Task: estimate the PET-OMat-S (machine-learned potential) result for hexagonal Lu6PtIn2 (space group P-62m).
Answer: compression modulus 57 GPa

Q: What does PET-MAD-S 1.6 (machine-learned potential) give for tetragonal Tl2VSCl5 (space group I4mm)?
A: The compression modulus is 22 GPa.

Q: What does MACE-MPA-0 (machine-learned potential) give for monoclinic Ca2ScMoO6 (space group C2/m)?
A: The lowest optical phonon frequency at Γ (imaginary shown as negative) is 72.80 cm-1.

Q: What does PBEsol give for monoclinic MnTeO3 (space group P21/c) (remark: not the ground state; doubtful)?
A: The hole effective mass (harmonic mean over directions) is 2.302 m₀.

Q: What does HSE06 give for cubic TiO2 (space group Fm-3m)?
A: The theoretical lowest direct bandgap is 3.332 eV.
Measurements on TiO2 (anatase, I41/amd) find a smallest direct gap of 3.5 eV.

Q: What does OFR2 give for CaPt3CuB (space group P6/mmm)?
A: The cell volume per atom is 15 A^3/atom.

Task: estimate the HSE06 result for cubic Mg6SnO8 (space group Fm-3m) (-1.5% biaxial strain in the (001) plane).
Answer: theoretical lowest direct bandgap 5.635 eV, E_strained − E_unstrained 4.225 meV/atom and average in-plane stress (tensile positive) -4.278 GPa

Task: estimate the PBEsol result for Ga2AlNP2 (space group P3m1).
Answer: formation enthalpy -0.3 eV/atom

Task: estimate the PBEsol result for Zr3MoCo2Cu2 (space group P4mm).
Answer: compression modulus 158 GPa

Q: What does PET-OMAD-S (machine-learned potential) give for Cd3Mg2S3Te2 (space group I-4m2)?
A: The lowest optical phonon frequency at Γ (imaginary shown as negative) is 32.10 cm-1.

Q: What does MS-B86bl give for rhombohedral NiAgSn6 (space group R-3) (remark: doubtful: it includes the strain energy of another functional's geometry)?
A: The formation enthalpy is 0.0 eV/atom.

Q: What does MACE-MPA-0 (machine-learned potential) give for tetragonal Hf4Mn (space group I4/m) (on the lattice of Ta4Mn)?
A: The shear modulus (VRH average) is 35.15 GPa, the modulus of elasticity (Hill average) is 99.56 GPa, the elastic stiffness c11 is 260.0 GPa, the elastic stiffness c12 is 162.2 GPa, the elastic stiffness c13 is 166.5 GPa and the elastic stiffness c33 is 278.3 GPa.